Relaxed structures from a DFT study of interstitial Na at the perfect screw dislocation in ZnTe (F-43m)

They can include metastable forms and reference structures, such as a clean host or a free molecule. Learned potentials proposed many of the starting structures, and made any amorphous part.

The defect in the dipole's cell (NaTe288Zn288, net moment 1 μB), relaxed in r2SCAN:
577
Lattice="22.9788 -21.1906 2.1604 22.2197 21.1906 -2.162 0 0 17.2967" pbc="T T T"
Zn 32.454 11.055 -1.043
Te 14.899 10.067 -0.832
Te 29.935 10.22 -0.821
Zn 14.913 7.42 -0.733
Zn 17.395 10.962 -0.67
Zn 27.393 14.603 -0.672
Te 19.931 6.583 -0.558
Te 27.446 6.68 -0.618
Te 22.412 10.147 -0.597
Zn 24.903 11.057 -0.638
Te 17.39 13.609 -0.648
Te 24.896 13.706 -0.576
Zn 22.417 7.499 -0.536
Zn 19.877 14.519 -0.548
Zn 19.955 3.936 -0.378
Te 19.852 17.166 -0.392
Zn 22.33 18.086 -0.367
Te 22.238 20.728 -0.08
Zn 25.089 0.502 0.033
Zn 17.648 0.377 0.057
Te 15.206 -0.554 0.151
Zn 22.721 -3.102 0.345
Te 6.106 3.154 0.341
Te 30.44 -0.449 0.388
Te 27.797 -3.93 0.47
Zn 38.792 3.899 0.469
Zn 15.231 -3.17 0.558
Zn 8.557 4.096 0.646
Zn 30.318 -3.062 0.653
Te 36.317 2.962 0.654
Te 8.596 6.716 0.774
Te 32.825 -7.511 0.899
Zn 33.727 7.488 0.948
Zn 12.747 -6.664 0.958
Te 12.742 -4.034 0.967
Zn 11.13 7.481 1.145
Te 11.119 10.129 1.052
Te 33.715 10.14 1.075
Te 10.225 -7.486 1.24
Zn 35.352 -6.735 1.25
Te 35.358 -4.106 1.283
Zn 32.891 -0.401 1.28
Zn 31.193 4.027 1.272
Te 31.206 6.674 1.281
Zn 13.639 10.946 1.304
Te 13.689 2.942 1.419
Zn 28.67 11.091 1.367
Zn 7.66 -3.082 1.544
Te 16.166 6.526 1.466
Zn 26.176 7.547 1.546
Te 18.654 10.091 1.507
Te 26.172 10.194 1.509
Te 28.669 13.74 1.457
Zn 16.132 14.471 1.511
Zn 16.175 3.865 1.645
Te 23.687 6.636 1.632
Zn 18.657 7.44 1.583
Zn 21.144 11.003 1.564
Te 21.138 13.653 1.609
Zn 23.627 14.564 1.604
Te 5.147 -3.936 1.665
Zn 37.83 -3.202 1.661
Te 28.731 3.104 1.696
Te 21.235 3.061 1.816
Zn 23.705 3.992 1.81
Te 23.597 17.213 1.768
Te 7.414 -0.414 1.972
Te 37.828 -0.564 2.087
Zn 40.273 0.392 2.135
Zn 2.474 0.474 2.079
Te 18.91 -0.511 2.237
Te 26.341 -0.433 2.208
Zn 13.815 0.312 2.211
Zn 21.363 0.425 2.17
Zn 28.805 0.461 2.184
Zn 24.091 -17.201 2.445
Zn 9.677 0.691 2.449
Te 21.619 -18.125 2.451
Te 23.987 -3.982 2.531
Zn 18.969 -3.151 2.534
Zn 4.84 4.039 2.518
Te 24.064 -14.558 2.631
Zn 26.472 -3.076 2.568
Te 40.085 3.017 2.576
Zn 19.045 -13.737 2.7
Zn 26.548 -13.648 2.699
Zn 21.527 -10.183 2.723
Te 21.523 -7.536 2.695
Zn 24.011 -6.63 2.687
Te 16.494 -4.064 2.709
Te 16.553 -14.637 2.821
Te 19.037 -11.089 2.793
Te 26.544 -11.005 2.759
Te 29.038 -7.474 2.833
Zn 16.505 -6.701 2.82
Te 9.867 3.25 2.838
Zn 29.039 -10.116 2.901
Te 31.555 -4.023 2.891
Zn 35.065 3.908 2.927
Zn 14.01 -10.208 3.013
Zn 31.562 -6.668 3.039
Te 14.005 -7.565 3.084
Te 34.991 6.566 3.061
Zn 11.499 -3.09 3.161
Zn 32.448 11.046 3.278
Te 36.617 -7.605 3.437
Zn 8.962 -6.578 3.45
Zn 34.062 -3.306 3.423
Te 11.639 -0.499 3.437
Te 12.396 6.57 3.364
Te 32.458 3.265 3.501
Zn 12.442 3.919 3.471
Zn 29.935 7.555 3.465
Te 14.899 10.068 3.496
Te 29.933 10.202 3.495
Te 8.97 -3.92 3.631
Te 34.108 -0.639 3.592
Zn 14.912 7.42 3.593
Zn 27.392 14.603 3.646
Te 27.442 6.666 3.694
Te 22.412 10.144 3.726
Zn 17.396 10.96 3.657
Zn 24.903 11.053 3.681
Te 17.39 13.607 3.683
Te 24.898 13.703 3.745
Te 39.099 -4.078 3.814
Zn 27.454 4.021 3.834
Te 19.931 6.578 3.765
Zn 22.417 7.496 3.785
Zn 19.877 14.518 3.778
Zn 3.863 -3.069 3.869
Zn 41.573 -3.15 3.948
Te 17.481 2.998 3.866
Zn 19.955 3.93 3.945
Te 19.85 17.164 3.936
Te 24.977 3.106 3.982
Zn 22.327 18.086 3.957
Zn 32.09 0.808 4.141
Te 3.724 -0.424 4.204
Zn 6.162 0.54 4.192
Te 22.232 20.727 4.249
Te 41.513 -0.511 4.261
Zn 36.543 0.4 4.256
Zn 43.966 0.428 4.278
Zn 25.063 0.471 4.323
Te 22.609 -0.468 4.361
Zn 17.649 0.373 4.374
Te 15.206 -0.558 4.471
Te 29.921 -0.462 4.49
Te 25.355 -18.082 4.584
Zn 20.344 -17.251 4.651
Te 20.23 -4.029 4.71
Zn 22.706 -3.109 4.662
Te 6.107 3.154 4.667
Te 20.312 -14.606 4.839
Zn 22.797 -13.694 4.805
Te 27.738 -3.948 4.791
Zn 38.775 3.88 4.798
Te 27.813 -14.514 4.863
Te 22.789 -11.048 4.882
Zn 25.28 -10.141 4.913
Te 25.273 -7.494 4.868
Zn 20.252 -6.674 4.854
Zn 15.229 -3.174 4.88
Zn 15.281 -13.755 5.021
Zn 17.768 -10.223 4.971
Te 17.764 -7.579 4.971
Zn 27.768 -6.599 4.964
Zn 30.258 -3.114 4.959
Te 36.281 2.964 5.014
Zn 8.558 4.095 4.971
Zn 30.3 -13.618 5.073
Te 15.268 -11.105 5.143
Te 30.309 -10.983 5.089
Te 8.598 6.716 5.1
Te 32.833 -7.533 5.249
Zn 32.834 -10.177 5.34
Zn 12.744 -6.67 5.281
Te 12.74 -4.039 5.29
Zn 33.725 7.485 5.283
Te 11.124 10.124 5.384
Te 33.714 10.138 5.396
Zn 11.133 7.477 5.474
Te 10.222 -7.494 5.563
Zn 35.354 -6.722 5.568
Te 35.351 -4.089 5.615
Te 31.191 6.713 5.62
Zn 13.64 10.959 5.627
Te 13.69 2.94 5.744
Zn 31.151 4.089 5.742
Zn 28.666 11.096 5.676
Te 16.169 6.523 5.79
Te 18.657 10.088 5.831
Te 26.172 10.191 5.828
Te 28.668 13.744 5.775
Zn 16.129 14.488 5.835
Zn 7.662 -3.083 5.866
Zn 18.66 7.437 5.906
Zn 26.174 7.542 5.859
Zn 21.147 11.001 5.887
Te 21.142 13.651 5.932
Zn 23.629 14.565 5.924
Te 5.148 -3.936 5.986
Zn 37.835 -3.173 5.964
Te 28.685 3.159 6.035
Zn 16.177 3.862 5.969
Te 23.686 6.632 5.953
Te 21.236 3.06 6.14
Zn 23.711 3.987 6.125
Te 23.601 17.213 6.089
Te 7.419 -0.414 6.295
Te 37.774 -0.556 6.375
Zn 40.226 0.374 6.438
Zn 2.469 0.474 6.406
Te 26.261 -0.432 6.547
Zn 13.82 0.311 6.535
Zn 21.35 0.424 6.49
Zn 28.681 0.555 6.539
Te 18.9 -0.514 6.561
Te 21.618 -18.128 6.778
Zn 24.089 -17.201 6.77
Zn 9.683 0.691 6.771
Zn 4.84 4.041 6.842
Te 23.963 -3.988 6.855
Zn 18.964 -3.154 6.859
Zn 26.443 -3.073 6.9
Te 40.074 3.007 6.9
Te 24.065 -14.559 6.955
Zn 19.032 -13.748 7.024
Zn 26.548 -13.646 7.023
Zn 21.518 -10.191 7.047
Te 21.512 -7.544 7.02
Zn 23.999 -6.635 7.012
Te 16.49 -4.066 7.034
Te 16.538 -14.653 7.146
Te 19.028 -11.099 7.117
Te 26.548 -11.002 7.084
Zn 16.502 -6.704 7.145
Zn 29.044 -10.105 7.224
Te 29.045 -7.46 7.156
Te 31.573 -3.945 7.182
Te 9.87 3.25 7.163
Zn 14.008 -10.21 7.337
Zn 31.559 -6.597 7.347
Zn 34.944 3.917 7.333
Te 14.003 -7.568 7.407
Te 34.986 6.574 7.394
Zn 11.501 -3.091 7.484
Te 34.152 -0.497 7.625
Zn 32.452 11.056 7.6
Zn 34.087 -3.083 7.718
Te 12.399 6.569 7.691
Te 36.614 -7.589 7.76
Zn 8.962 -6.577 7.771
Te 11.644 -0.5 7.76
Te 32.425 3.16 7.841
Zn 12.444 3.918 7.796
Zn 29.914 7.608 7.792
Te 14.903 10.068 7.813
Te 29.928 10.241 7.816
Zn 14.915 7.42 7.914
Te 8.971 -3.919 7.954
Te 27.432 6.692 8.022
Te 22.414 10.144 8.05
Zn 17.398 10.964 7.978
Zn 24.903 11.059 7.999
Te 17.393 13.611 8
Zn 27.394 14.604 7.969
Te 39.086 -4.06 8.135
Te 19.933 6.579 8.09
Zn 22.42 7.495 8.107
Te 24.898 13.707 8.068
Zn 19.88 14.52 8.099
Zn 3.867 -3.069 8.191
Te 17.484 2.999 8.192
Zn 27.437 4.052 8.197
Zn 41.563 -3.146 8.272
Te 24.968 3.116 8.314
Zn 19.958 3.931 8.27
Te 19.856 17.166 8.252
Zn 22.333 18.086 8.278
Te 3.73 -0.424 8.524
Zn 6.167 0.542 8.514
Te 41.48 -0.506 8.577
Zn 36.389 0.317 8.633
Zn 43.941 0.426 8.6
Te 22.238 20.729 8.558
Te 22.577 -0.469 8.693
Te 29.934 -0.452 8.677
Zn 17.652 0.374 8.704
Zn 25.016 0.481 8.664
Te 15.209 -0.556 8.798
Te 25.354 -18.082 8.909
Zn 32.287 0.67 8.918
Zn 20.331 -17.257 8.974
Te 20.223 -4.031 9.036
Zn 22.697 -3.11 8.991
Te 6.109 3.156 8.989
Zn 22.793 -13.698 9.128
Te 27.717 -3.957 9.108
Zn 38.77 3.888 9.12
Te 20.307 -14.611 9.161
Te 27.815 -14.512 9.187
Te 22.786 -11.051 9.205
Zn 25.276 -10.145 9.236
Te 25.267 -7.499 9.19
Zn 20.249 -6.676 9.18
Zn 15.233 -3.171 9.206
Zn 30.213 -3.084 9.227
Zn 15.277 -13.757 9.348
Zn 17.766 -10.225 9.296
Te 17.762 -7.58 9.296
Zn 27.76 -6.605 9.286
Te 36.289 2.962 9.334
Zn 8.559 4.098 9.294
Zn 30.302 -13.612 9.396
Te 30.312 -10.975 9.412
Te 8.599 6.719 9.422
Te 15.267 -11.105 9.467
Te 32.829 -7.506 9.554
Zn 12.747 -6.665 9.604
Te 12.743 -4.035 9.614
Zn 33.732 7.514 9.608
Zn 32.833 -10.155 9.658
Te 11.123 10.134 9.702
Te 33.721 10.164 9.721
Zn 11.132 7.486 9.795
Te 10.225 -7.484 9.885
Zn 35.344 -6.682 9.883
Te 35.348 -4.045 9.894
Te 31.189 6.779 9.925
Zn 13.641 10.961 9.94
Zn 31.193 4.169 9.984
Zn 28.668 11.11 10.01
Te 13.692 2.942 10.069
Te 16.17 6.527 10.114
Te 28.669 13.755 10.103
Zn 7.662 -3.081 10.19
Zn 18.661 7.441 10.23
Zn 26.163 7.574 10.179
Te 18.657 10.093 10.155
Te 26.169 10.215 10.153
Zn 21.148 11.004 10.211
Zn 16.131 14.49 10.152
Te 5.149 -3.934 10.311
Zn 37.825 -3.165 10.301
Te 28.727 3.179 10.346
Zn 16.178 3.866 10.293
Te 23.685 6.639 10.28
Te 21.14 13.654 10.257
Zn 23.629 14.564 10.251
Te 23.598 17.213 10.415
Te 21.236 3.064 10.47
Zn 23.707 3.993 10.456
Te 7.418 -0.412 10.62
Te 37.749 -0.539 10.705
Zn 2.474 0.476 10.723
Zn 28.671 0.543 10.712
Zn 21.35 0.43 10.832
Zn 40.208 0.392 10.764
Te 18.902 -0.51 10.895
Te 26.257 -0.424 10.861
Zn 13.821 0.313 10.86
Te 21.612 -18.129 11.101
Zn 24.085 -17.202 11.094
Zn 9.682 0.693 11.096
Te 23.968 -3.983 11.18
Zn 18.97 -3.15 11.189
Zn 26.447 -3.063 11.221
Te 40.074 3.02 11.224
Zn 4.841 4.043 11.165
Te 24.063 -14.559 11.279
Zn 19.036 -13.743 11.347
Zn 26.547 -13.644 11.347
Te 21.516 -7.539 11.345
Zn 24.003 -6.631 11.337
Te 19.032 -11.094 11.441
Te 26.548 -11 11.407
Zn 21.522 -10.187 11.371
Te 16.495 -4.061 11.361
Zn 32.342 0.764 11.433
Te 16.544 -14.644 11.47
Zn 29.044 -10.104 11.548
Te 29.046 -7.459 11.476
Zn 16.507 -6.698 11.47
Te 31.559 -3.939 11.465
Te 9.869 3.252 11.486
Zn 35.039 3.95 11.587
Zn 14.016 -10.197 11.662
Te 14.008 -7.557 11.732
Zn 31.559 -6.592 11.661
Te 35.006 6.608 11.713
Zn 11.503 -3.087 11.808
Zn 32.456 11.066 11.927
Zn 34.09 -3.156 12.006
Te 12.399 6.573 12.011
Te 36.618 -7.589 12.062
Zn 8.965 -6.571 12.096
Te 11.644 -0.497 12.084
Te 32.478 3.307 12.101
Zn 12.444 3.921 12.119
Zn 29.926 7.616 12.121
Te 14.899 10.074 12.135
Te 29.933 10.251 12.148
Zn 14.914 7.426 12.237
Te 8.973 -3.913 12.278
Te 27.432 6.731 12.335
Zn 17.395 10.967 12.302
Zn 24.905 11.059 12.335
Te 17.387 13.615 12.324
Zn 27.394 14.605 12.299
Te 39.103 -4.058 12.45
Te 19.934 6.583 12.416
Zn 22.42 7.501 12.434
Te 22.414 10.149 12.376
Te 24.898 13.707 12.397
Zn 19.876 14.523 12.424
Zn 3.865 -3.069 12.517
Te 17.483 3.003 12.518
Zn 27.439 4.104 12.46
Zn 41.578 -3.142 12.588
Te 34.107 -0.649 12.646
Te 24.987 3.123 12.638
Zn 19.956 3.936 12.597
Te 19.849 17.17 12.581
Zn 22.328 18.088 12.604
Te 3.725 -0.424 12.848
Te 30.081 -0.401 12.84
Zn 6.162 0.541 12.838
Te 41.512 -0.5 12.874
Zn 36.488 0.368 12.936
Zn 43.967 0.433 12.91
Te 22.231 20.731 12.887
Te 22.605 -0.459 13.028
Zn 17.651 0.378 13.033
Zn 25.048 0.485 13.001
Te 15.209 -0.553 13.125
Te 25.356 -18.081 13.23
Zn 20.334 -17.252 13.298
Zn 22.717 -3.102 13.322
Te 6.107 3.155 13.313
Te 20.239 -4.021 13.364
Te 27.752 -3.936 13.421
Zn 38.771 3.895 13.447
Te 20.311 -14.605 13.485
Te 27.815 -14.51 13.51
Zn 22.797 -13.691 13.452
Te 22.793 -11.044 13.529
Te 25.28 -7.485 13.514
Zn 20.26 -6.666 13.505
Zn 15.234 -3.168 13.531
Zn 30.249 -3.057 13.534
Zn 17.778 -10.212 13.621
Zn 25.283 -10.134 13.56
Te 17.772 -7.568 13.621
Zn 27.777 -6.591 13.607
Zn 8.558 4.097 13.617
Zn 15.293 -13.733 13.671
Zn 30.303 -13.611 13.719
Te 30.312 -10.974 13.735
Te 36.29 2.98 13.653
Te 8.598 6.718 13.746
Te 15.279 -11.086 13.791
Te 32.834 -7.502 13.873
Zn 12.75 -6.66 13.93
Te 12.744 -4.03 13.939
Zn 33.749 7.522 13.932
Zn 32.831 -10.15 13.978
Te 11.122 10.131 14.022
Te 33.726 10.169 14.046
Zn 11.131 7.483 14.117
Te 10.227 -7.476 14.212
Zn 35.368 -6.729 14.208
Te 35.388 -4.108 14.207
Te 31.21 6.768 14.247
Zn 13.642 10.952 14.273
Zn 28.67 11.102 14.344
Te 13.689 2.943 14.392
Zn 31.282 4.158 14.385
Te 16.167 6.529 14.437
Te 28.669 13.748 14.432
Zn 7.662 -3.081 14.515
Zn 28.554 0.749 14.55
Zn 26.175 7.554 14.526
Te 18.655 10.094 14.478
Te 26.173 10.201 14.486
Zn 21.145 11.005 14.537
Zn 16.128 14.486 14.481
Te 5.148 -3.934 14.637
Zn 37.843 -3.166 14.615
Te 28.734 3.308 14.643
Zn 16.175 3.868 14.617
Te 23.688 6.643 14.606
Zn 18.658 7.442 14.554
Te 21.139 13.655 14.58
Zn 23.628 14.566 14.576
Te 23.598 17.214 14.739
Te 21.239 3.066 14.792
Zn 23.709 4 14.771
Te 7.416 -0.413 14.943
Na 32.162 0.542 14.882
Te 37.864 -0.532 14.999
Zn 2.469 0.474 15.05
Zn 40.298 0.403 15.075
Te 18.91 -0.506 15.219
Te 26.355 -0.422 15.2
Zn 13.817 0.314 15.185
Zn 21.36 0.433 15.161
Te 21.621 -18.123 15.421
Zn 24.092 -17.197 15.416
Zn 9.679 0.693 15.42
Te 24.006 -3.964 15.508
Zn 18.973 -3.147 15.512
Te 40.094 3.027 15.542
Zn 4.841 4.041 15.489
Te 24.068 -14.554 15.602
Zn 26.51 -3.09 15.56
Zn 19.042 -13.736 15.672
Zn 26.551 -13.639 15.67
Te 26.553 -10.994 15.73
Zn 21.53 -10.178 15.695
Te 21.53 -7.528 15.669
Zn 24.019 -6.617 15.662
Te 16.498 -4.057 15.684
Te 16.551 -14.636 15.794
Te 19.04 -11.086 15.765
Te 29.057 -7.449 15.798
Zn 16.511 -6.694 15.794
Te 31.583 -3.912 15.808
Te 9.867 3.252 15.81
Zn 29.049 -10.096 15.871
Zn 34.968 3.944 15.938
Zn 14.021 -10.192 15.986
Zn 31.568 -6.567 15.975
Te 35.01 6.599 16.038
Te 14.011 -7.552 16.057
Zn 11.501 -3.087 16.134
Zn 34.157 -3.216 16.334
Te 12.397 6.571 16.335
Te 36.617 -7.6 16.407
Zn 8.964 -6.572 16.423
Te 11.641 -0.497 16.409
Te 32.494 3.136 16.427
Zn 12.441 3.92 16.443
Te 34.347 -0.623 16.536
Zn 29.94 7.579 16.46
Te 8.971 -3.915 16.604
Te 39.091 -4.061 16.784
Zn 3.865 -3.069 16.842
Te 17.481 3.003 16.84
Zn 41.568 -3.143 16.922
Zn 27.442 4.034 16.863
Te 24.974 3.122 16.959
Te 41.507 -0.502 17.228
Te 3.725 -0.424 17.173
Zn 43.964 0.43 17.249
Zn 6.162 0.54 17.162
Te 22.637 -0.458 17.339
Zn 36.634 0.338 17.257
Te 25.355 -18.081 17.555
Zn 20.348 -17.242 17.62
Te 20.243 -4.019 17.684
Te 20.318 -14.597 17.809
Te 27.814 -14.512 17.834
Zn 22.803 -13.686 17.776
Te 25.289 -7.482 17.838
Zn 20.262 -6.665 17.827
Te 22.797 -11.039 17.853
Zn 17.778 -10.212 17.944
Zn 25.287 -10.131 17.883
Te 17.774 -7.568 17.944
Zn 27.787 -6.582 17.93
Zn 15.294 -13.735 17.993
Zn 30.301 -13.614 18.043
Te 15.279 -11.088 18.116
Te 30.31 -10.977 18.059
Zn 32.831 -10.158 18.299
